Relaxed structures from a DFT study of Na on Al's site in Al2O3 (R-3c)

They can include metastable forms, forms that only their symmetry keeps from distorting, and reference structures, such as a clean host or a free molecule. Many lattices were held, and may come from another functional. Learned potentials proposed many of the starting structures, and made any amorphous part.

A supercell with the defect (31 Al, 1 Na and 48 O atoms, charge +1, net moment 3 μB), relaxed in r2SCAN:
80
Lattice="4.7596 8.2438 0 9.5191 0 0 4.7596 -2.7479 -8.6642" pbc="T T T"
Al 9.536 0.004 -8.437
Al 14.271 0.011 -8.431
Al 11.899 4.112 -8.432
Al 16.657 4.123 -8.439
O 5.597 -1.385 -7.664
O 7.898 -0.027 -7.667
O 12.678 5.548 -7.664
O 10.45 -1.375 -7.594
O 12.622 -0.108 -7.593
O 10.254 1.49 -7.591
O 15.007 1.499 -7.594
O 12.821 2.742 -7.591
O 8.067 2.762 -7.597
O 10.24 4.003 -7.593
O 15.013 4.001 -7.598
O 17.372 5.608 -7.598
Al 7.16 1.375 -6.789
Al 9.513 5.519 -6.792
Al 14.258 5.481 -6.795
Al 11.9 1.375 -6.747
Al 11.912 -1.353 -6.287
Al 9.531 2.729 -6.285
Al 14.257 2.754 -6.285
Na 7.141 -1.376 -6.052
O 6.406 2.68 -5.451
O 15.769 5.485 -5.454
O 4.038 -1.487 -5.422
O 9.105 -1.516 -5.379
O 11.203 0.117 -5.41
O 6.283 0.399 -5.381
O 8.594 1.369 -5.421
O 13.343 1.397 -5.411
O 11.163 2.61 -5.41
O 8.762 4.211 -5.449
O 13.547 4.242 -5.42
O 10.794 5.239 -5.379
Al 4.693 0.018 -4.546
Al 9.573 0.046 -4.548
Al 7.14 4.124 -4.515
Al 11.916 4.054 -4.547
Al 11.9 1.373 -4.085
Al 7.15 1.389 -4.044
Al 9.503 5.497 -4.041
Al 14.282 5.481 -4.042
O 8.06 -0.033 -3.311
O 12.598 5.398 -3.303
O 10.274 6.999 -3.305
O 3.305 0.006 -3.245
O 5.485 1.284 -3.211
O 10.252 1.255 -3.245
O 7.867 2.868 -3.249
O 12.621 2.86 -3.244
O 5.687 4.119 -3.25
O 10.424 4.108 -3.208
O 7.861 5.38 -3.249
O 15.028 6.974 -3.209
Al 9.52 2.733 -2.388
Al 4.748 2.754 -2.39
Al 7.151 6.877 -2.387
Al 11.898 6.87 -2.407
Al 4.756 0.027 -1.905
Al 9.551 -0.015 -1.904
Al 7.141 4.123 -1.894
Al 11.876 4.103 -1.905
O 1.668 -0.115 -1.074
O 6.413 -0.117 -1.1
O 4.027 1.497 -1.074
O 8.763 1.472 -1.133
O 10.972 2.734 -1.071
O 6.218 2.755 -1.083
O 4.039 4.038 -1.127
O 8.787 4.002 -1.08
O 6.419 5.605 -1.08
O 11.173 5.61 -1.099
O 8.621 6.847 -1.129
O 13.352 6.871 -1.1
Al 7.136 1.371 -0.255
Al 4.762 5.503 -0.254
Al 9.523 5.493 -0.254
Al 2.379 1.369 -0.139

A supercell with the defect (31 Al, 1 Na and 48 O atoms, charge +1, net moment 3 μB), relaxed in HSE06:
80
Lattice="4.7596 8.2438 0 9.5191 0 0 4.7596 -2.7479 -8.6642" pbc="T T T"
Al 9.518 0.004 -8.427
Al 14.278 -0.002 -8.426
Al 11.904 4.122 -8.426
Al 16.659 4.123 -8.447
O 5.603 -1.383 -7.656
O 7.899 -0.038 -7.655
O 12.675 5.546 -7.656
O 10.449 -1.378 -7.6
O 12.621 -0.108 -7.591
O 10.254 1.493 -7.591
O 15.009 1.496 -7.598
O 12.823 2.74 -7.591
O 8.072 2.772 -7.601
O 10.24 4.007 -7.599
O 15.022 3.991 -7.6
O 17.362 5.607 -7.6
Al 7.183 1.374 -6.837
Al 11.9 1.375 -6.751
Al 9.5 5.534 -6.837
Al 14.255 5.461 -6.837
Al 11.909 -1.347 -6.292
Al 9.538 2.728 -6.292
Al 14.254 2.745 -6.291
Na 7.142 -1.374 -6.035
O 4.037 -1.485 -5.42
O 9.145 -1.53 -5.376
O 11.2 0.118 -5.408
O 6.272 0.436 -5.378
O 8.597 1.368 -5.421
O 13.341 1.395 -5.408
O 6.401 2.642 -5.446
O 11.164 2.609 -5.408
O 8.794 4.22 -5.445
O 13.546 4.238 -5.42
O 10.763 5.213 -5.378
O 15.745 5.506 -5.447
Al 4.667 0.02 -4.529
Al 9.585 0.068 -4.531
Al 11.927 4.032 -4.53
Al 7.139 4.122 -4.511
Al 11.899 1.374 -4.083
Al 7.16 1.401 -4.023
Al 9.487 5.502 -4.02
Al 14.288 5.466 -4.019
O 8.055 -0.042 -3.337
O 7.875 2.877 -3.252
O 5.692 4.108 -3.253
O 7.85 5.382 -3.252
O 12.593 5.407 -3.331
O 10.283 7 -3.331
O 3.301 0.006 -3.24
O 5.485 1.28 -3.208
O 10.253 1.26 -3.24
O 12.622 2.857 -3.24
O 10.428 4.11 -3.207
O 15.024 6.977 -3.206
Al 4.748 2.747 -2.377
Al 9.527 2.738 -2.376
Al 7.145 6.881 -2.376
Al 11.899 6.87 -2.414
Al 4.751 0.035 -1.89
Al 9.557 -0.009 -1.89
Al 7.141 4.122 -1.883
Al 11.874 4.096 -1.89
O 1.672 -0.117 -1.075
O 6.413 -0.119 -1.107
O 4.026 1.504 -1.076
O 8.754 1.473 -1.137
O 10.965 2.733 -1.075
O 6.215 2.758 -1.08
O 4.041 4.047 -1.135
O 8.786 4.001 -1.08
O 6.422 5.606 -1.08
O 11.176 5.611 -1.106
O 8.628 6.843 -1.135
O 13.351 6.873 -1.107
Al 7.131 1.375 -0.26
Al 4.766 5.504 -0.259
Al 9.524 5.488 -0.259
Al 2.381 1.374 -0.114

A supercell with the defect (31 Al, 1 Na and 48 O atoms, charge +1, net moment 3 μB), relaxed in PBEsol:
80
Lattice="4.7596 8.2438 0 9.5191 0 0 4.7596 -2.7479 -8.6642" pbc="T T T"
Al 9.541 0.005 -8.444
Al 14.27 0.025 -8.428
Al 11.882 4.1 -8.434
Al 16.657 4.121 -8.43
O 5.594 -1.41 -7.693
O 7.883 -0.03 -7.686
O 12.692 5.552 -7.692
O 10.449 -1.373 -7.59
O 12.624 -0.109 -7.589
O 10.25 1.487 -7.591
O 15.006 1.503 -7.591
O 12.82 2.746 -7.589
O 8.063 2.752 -7.594
O 10.234 3.997 -7.593
O 15.006 4.006 -7.595
O 17.375 5.61 -7.595
Al 7.146 1.371 -6.759
Al 9.518 5.501 -6.763
Al 14.269 5.493 -6.766
Al 11.897 1.374 -6.742
Al 11.914 -1.358 -6.272
Al 9.522 2.732 -6.273
Al 14.263 2.757 -6.27
Na 7.138 -1.378 -6.05
O 15.779 5.472 -5.453
O 4.043 -1.487 -5.424
O 9.081 -1.514 -5.376
O 11.203 0.115 -5.409
O 6.293 0.376 -5.381
O 8.591 1.364 -5.422
O 13.34 1.401 -5.412
O 11.158 2.604 -5.41
O 6.41 2.695 -5.444
O 8.746 4.208 -5.444
O 13.545 4.245 -5.421
O 10.807 5.252 -5.384
Al 4.713 0.021 -4.562
Al 9.565 0.03 -4.558
Al 11.903 4.068 -4.563
Al 7.14 4.124 -4.522
Al 7.139 1.383 -4.055
Al 11.901 1.373 -4.085
Al 9.514 5.493 -4.056
Al 14.281 5.492 -4.05
O 8.068 -0.023 -3.287
O 12.601 5.394 -3.287
O 10.268 7 -3.288
O 3.31 0.006 -3.249
O 5.484 1.286 -3.214
O 10.252 1.255 -3.244
O 7.865 2.863 -3.242
O 12.618 2.865 -3.249
O 5.687 4.125 -3.245
O 10.425 4.108 -3.206
O 7.869 5.381 -3.243
O 15.029 6.975 -3.21
Al 9.52 2.733 -2.4
Al 4.747 2.756 -2.403
Al 7.153 6.877 -2.4
Al 11.899 6.872 -2.406
Al 4.764 0.03 -1.916
Al 9.546 -0.02 -1.914
Al 7.142 4.124 -1.898
Al 11.879 4.114 -1.914
O 1.668 -0.119 -1.082
O 6.416 -0.115 -1.094
O 4.031 1.501 -1.084
O 8.774 1.474 -1.121
O 10.974 2.74 -1.071
O 6.222 2.753 -1.082
O 4.04 4.035 -1.123
O 8.79 4.005 -1.076
O 6.419 5.606 -1.079
O 11.174 5.613 -1.093
O 8.621 6.858 -1.121
O 13.352 6.87 -1.093
Al 4.758 5.5 -0.251
Al 2.382 1.365 -0.178
Al 7.138 1.368 -0.248
Al 9.527 5.499 -0.248

A supercell with the defect (31 Al, 1 Na and 48 O atoms, charge +1, net moment 3 μB), relaxed in RPBE:
80
Lattice="4.7596 8.2438 0 9.5191 0 0 4.7596 -2.7479 -8.6642" pbc="T T T"
Al 9.543 0.004 -8.441
Al 14.268 0.023 -8.428
Al 11.888 4.103 -8.433
Al 16.657 4.122 -8.433
O 5.591 -1.397 -7.678
O 7.89 -0.024 -7.678
O 12.686 5.55 -7.676
O 10.446 -1.374 -7.592
O 12.624 -0.105 -7.591
O 10.253 1.485 -7.59
O 15.007 1.5 -7.593
O 12.816 2.745 -7.589
O 8.061 2.756 -7.596
O 10.238 4.002 -7.593
O 15.01 4.008 -7.597
O 17.378 5.606 -7.596
Al 7.146 1.376 -6.765
Al 9.517 5.503 -6.767
Al 14.268 5.49 -6.772
Al 11.898 1.375 -6.743
Al 11.914 -1.357 -6.276
Al 9.523 2.732 -6.273
Al 14.261 2.757 -6.274
Na 7.14 -1.374 -6.04
O 15.782 5.476 -5.453
O 4.042 -1.484 -5.425
O 9.086 -1.507 -5.381
O 11.202 0.113 -5.409
O 6.286 0.378 -5.385
O 8.594 1.365 -5.424
O 13.344 1.401 -5.411
O 11.157 2.607 -5.409
O 6.406 2.697 -5.446
O 8.745 4.205 -5.445
O 13.544 4.243 -5.422
O 10.814 5.251 -5.387
Al 4.708 0.019 -4.559
Al 9.567 0.036 -4.556
Al 11.906 4.066 -4.561
Al 7.141 4.124 -4.522
Al 7.14 1.383 -4.056
Al 11.901 1.373 -4.085
Al 9.514 5.49 -4.057
Al 14.281 5.491 -4.05
O 8.061 -0.027 -3.296
O 12.603 5.398 -3.292
O 10.272 6.996 -3.295
O 3.305 0.005 -3.247
O 5.485 1.288 -3.213
O 10.254 1.258 -3.244
O 7.866 2.859 -3.244
O 12.622 2.86 -3.247
O 5.683 4.125 -3.246
O 10.422 4.106 -3.207
O 7.87 5.383 -3.246
O 15.032 6.971 -3.21
Al 9.518 2.733 -2.398
Al 4.749 2.756 -2.401
Al 7.154 6.876 -2.397
Al 11.898 6.87 -2.408
Al 4.762 0.026 -1.913
Al 9.548 -0.02 -1.912
Al 7.142 4.124 -1.899
Al 11.878 4.111 -1.914
O 1.666 -0.113 -1.077
O 6.413 -0.113 -1.097
O 4.027 1.493 -1.076
O 8.769 1.469 -1.125
O 10.98 2.736 -1.07
O 6.223 2.752 -1.083
O 4.036 4.037 -1.123
O 8.787 4.006 -1.078
O 6.416 5.602 -1.079
O 11.172 5.608 -1.095
O 8.624 6.853 -1.123
O 13.356 6.869 -1.096
Al 7.138 1.368 -0.251
Al 4.759 5.501 -0.251
Al 9.525 5.497 -0.251
Al 2.379 1.366 -0.165
